Simulation summary

(100)-oriented Cd₃SeS₂ surface in Imm2, 8.4 Å thick film
functional: r2SCAN+D3(BJ)
electron affinity: 4.18 eV

KLaTiO4 in P4/nmm, (100) surface, 9.5 Å film
functional: r2SCAN+rVV10
electron affinity: 1.71 eV

Sb₂Se₂Te in R3̄m, 2D form, 1-layer-thick film
functional: PBEsol+D3
electron affinity: 4.60 eV

(112̄0)-oriented MgIn₂HfO₆ surface in P3̄m1, 7.0 Å thick film
functional: DFT (r2SCAN)
electron affinity: 3.71 eV